Compound & Symmetry & Case & Functional & Result \\
\hline
Au1 Ba1 Ga2 Mg1 & Imm2, No. 44 & recoil-free γ-ray resonance absorption by gold-197 & r²SCAN & quadrupole splitting (Au) 2.36 mm/s; field gradient Vzz (Au) 22.1 ×10²¹ V/m²; field gradient's asymmetry (Au) 0.16 \\
Au1 La4 Pd3 & Pmm2, No. 25 & recoil-free γ-ray resonance absorption by gold-197 & r²SCAN & quadrupole splitting (Au) 1.89 mm/s; field gradient Vzz (Au) 17.8 ×10²¹ V/m²; field gradient's asymmetry (Au) 0.03 \\
Au1 C1 Ir1 La2 & P4/mmm, No. 123 & recoil-free γ-ray resonance absorption by gold-197 & r²SCAN & quadrupole splitting (Au) -0.75 mm/s; field gradient Vzz (Au) -7.07 ×10²¹ V/m²; field gradient's asymmetry (Au) 0.00 \\
Ca2Au2Al3 & C2/m & 197Au Mössbauer spectrum & r²SCAN & quadrupole splitting (Au) -1.18 mm/s; field gradient Vzz (Au) -10.9 ×10²¹ V/m²; field gradient's asymmetry (Au) 0.33 \\
NiAuSn4 & P21/c & 197Au Mössbauer spectrum & r²SCAN & quadrupole splitting (Au) 2.46 mm/s; field gradient Vzz (Au) 22.6 ×10²¹ V/m²; field gradient's asymmetry (Au) 0.39 \\
Au1 Bi2 Pu1 & P4/nmm, No. 129 & recoil-free γ-ray resonance absorption by gold-197 & r2SCAN+rVV10 & quadrupole splitting (Au) -0.71 mm/s; field gradient Vzz (Au) -6.66 ×10²¹ V/m²; field gradient's asymmetry (Au) 0.00 \\
Ir2 La2 Sn1 & C2/c, No. 15 & recoil-free γ-ray resonance absorption by iridium-193 & r²SCAN & quadrupole splitting (Ir) 4.86 mm/s; field gradient Vzz (Ir) 29.2 ×10²¹ V/m²; field gradient's asymmetry (Ir) 0.71 \\
Ba2AuIn4Ga3 & P-4m2 & 197Au Mössbauer spectrum & r²SCAN & quadrupole splitting (Au) -1.15 mm/s; field gradient Vzz (Au) -10.8 ×10²¹ V/m²; field gradient's asymmetry (Au) 0.00 \\
Au1 Ga4 Ir1 Y2 & Amm2, No. 38 & recoil-free γ-ray resonance absorption by gold-197 & r²SCAN & quadrupole splitting (Au) 1.64 mm/s; field gradient Vzz (Au) 15.1 ×10²¹ V/m²; field gradient's asymmetry (Au) 0.36 \\
Au1 Hf1 Pd1 Ti1 & P4mm, No. 99 & recoil-free γ-ray resonance absorption by gold-197 & r²SCAN & quadrupole splitting (Au) -2.23 mm/s; field gradient Vzz (Au) -21.0 ×10²¹ V/m²; field gradient's asymmetry (Au) 0.00 \\
Ag1 Cs1 F6 Ir1 & C2, No. 5 & recoil-free γ-ray resonance absorption by iridium-193 & r²SCAN & quadrupole splitting (Ir) -6.60 mm/s; field gradient Vzz (Ir) -42.8 ×10²¹ V/m²; field gradient's asymmetry (Ir) 0.03 \\
Ir1 Ti2 V1 & Ama2, No. 40 & recoil-free γ-ray resonance absorption by iridium-193 & r²SCAN & quadrupole splitting (Ir) -0.61 mm/s; field gradient Vzz (Ir) -3.82 ×10²¹ V/m²; field gradient's asymmetry (Ir) 0.49 \\
Cs2Au2SeS & Amm2 & 197Au Mössbauer spectrum & r2SCAN+rVV10 & quadrupole splitting (Au) -5.63 mm/s; field gradient Vzz (Au) -52.9 ×10²¹ V/m²; field gradient's asymmetry (Au) 0.12 \\
Ge1 Ir2 Zr1 & Cmcm, No. 63 & recoil-free γ-ray resonance absorption by iridium-193 & r²SCAN & quadrupole splitting (Ir) 2.91 mm/s; field gradient Vzz (Ir) 17.6 ×10²¹ V/m²; field gradient's asymmetry (Ir) 0.69 \\
AuBr2Cl & P21/c & 197Au Mössbauer spectrum & r2SCAN+rVV10 & quadrupole splitting (Au) -0.77 mm/s; field gradient Vzz (Au) -6.64 ×10²¹ V/m²; field gradient's asymmetry (Au) 0.76 \\
Ga1 Ir2 Sc4 Zn1 & R-3m, No. 166 & recoil-free γ-ray resonance absorption by iridium-193 & r²SCAN & quadrupole splitting (Ir) -0.04 mm/s; field gradient Vzz (Ir) -0.28 ×10²¹ V/m²; field gradient's asymmetry (Ir) 0.00 \\
Au1 Pt2 Sc2 & P4/mbm, No. 127 & recoil-free γ-ray resonance absorption by gold-197 & r²SCAN & quadrupole splitting (Au) 2.95 mm/s; field gradient Vzz (Au) 27.9 ×10²¹ V/m²; field gradient's asymmetry (Au) 0.00 \\
Au1 Hf1 Zn2 & Cmcm, No. 63 & recoil-free γ-ray resonance absorption by gold-197 & r²SCAN & quadrupole splitting (Au) 1.51 mm/s; field gradient Vzz (Au) 13.1 ×10²¹ V/m²; field gradient's asymmetry (Au) 0.75 \\
FrAuPo & Pmma & 197Au Mössbauer spectrum & r2SCAN+rVV10 & quadrupole splitting (Au) -4.34 mm/s; field gradient Vzz (Au) -39.9 ×10²¹ V/m²; field gradient's asymmetry (Au) 0.40 \\
RbScAu2Sb2 & P-3m1 & 197Au Mössbauer spectrum & r2SCAN+rVV10 & quadrupole splitting (Au) 3.29 mm/s; field gradient Vzz (Au) 31.0 ×10²¹ V/m²; field gradient's asymmetry (Au) 0.00 \\
Ir1 V5 W2 & I4/mmm, No. 139 & recoil-free γ-ray resonance absorption by iridium-193 & r²SCAN & quadrupole splitting (Ir) -0.11 mm/s \\
Au1 Li3 Na2 O4 & C2/m, No. 12 & recoil-free γ-ray resonance absorption by gold-197 & r²SCAN & quadrupole splitting (Au) 3.03 mm/s; field gradient Vzz (Au) 28.5 ×10²¹ V/m²; field gradient's asymmetry (Au) 0.08 \\
BaMg2Ir & Cmcm & 193Ir Mössbauer spectrum & r²SCAN & quadrupole splitting (Ir) 2.22 mm/s; field gradient Vzz (Ir) 13.9 ×10²¹ V/m²; field gradient's asymmetry (Ir) 0.46 \\
Ir2Cu2Zn3 & P-1 & 193Ir Mössbauer spectrum & r²SCAN & quadrupole splitting (Ir) -0.88 mm/s; field gradient Vzz (Ir) -5.48 ×10²¹ V/m²; field gradient's asymmetry (Ir) 0.52 \\
Au2 Ge1 Mn1 & Pmma, No. 51 & recoil-free γ-ray resonance absorption by gold-197 & r²SCAN & quadrupole splitting (Au) 2.02 mm/s; field gradient Vzz (Au) 17.7 ×10²¹ V/m²; field gradient's asymmetry (Au) 0.68 \\
Au1 Ba2 Cu1 & Pmc2$_{1}$, No. 26 & recoil-free γ-ray resonance absorption by gold-197 & r²SCAN & quadrupole splitting (Au) 2.20 mm/s; field gradient Vzz (Au) 19.2 ×10²¹ V/m²; field gradient's asymmetry (Au) 0.72 \\
Ag1 Au1 F8 Pd2 & P-1, No. 2 & recoil-free γ-ray resonance absorption by gold-197 & r2SCAN+rVV10 & quadrupole splitting (Au) -1.36 mm/s; field gradient Vzz (Au) -12.7 ×10²¹ V/m²; field gradient's asymmetry (Au) 0.18 \\
Au2 In1 Mg1 Sr1 & I-4m2, No. 119 & recoil-free γ-ray resonance absorption by gold-197 & r²SCAN & quadrupole splitting (Au) 2.10 mm/s; field gradient Vzz (Au) 17.7 ×10²¹ V/m²; field gradient's asymmetry (Au) 0.89 \\
Au1 Sb2 Se1 & C2/m, No. 12 & recoil-free γ-ray resonance absorption by gold-197 & r²SCAN & quadrupole splitting (Au) -0.56 mm/s; field gradient Vzz (Au) -5.27 ×10²¹ V/m²; field gradient's asymmetry (Au) 0.11 \\
Au1 P2 Sr2 & C2/m, No. 12 & recoil-free γ-ray resonance absorption by gold-197 & r2SCAN+rVV10 & quadrupole splitting (Au) 5.46 mm/s; field gradient Vzz (Au) 51.3 ×10²¹ V/m²; field gradient's asymmetry (Au) 0.14 \\
Ir1 Ru3 & P6$_{3}$/mmc, No. 194 & recoil-free γ-ray resonance absorption by iridium-193 & r²SCAN & quadrupole splitting (Ir) -0.30 mm/s; field gradient Vzz (Ir) -1.97 ×10²¹ V/m²; field gradient's asymmetry (Ir) 0.00 \\
Au1 Ga3 Hf2 & Cm, No. 8 & recoil-free γ-ray resonance absorption by gold-197 & r²SCAN & quadrupole splitting (Au) 1.67 mm/s; field gradient Vzz (Au) 15.2 ×10²¹ V/m²; field gradient's asymmetry (Au) 0.45 \\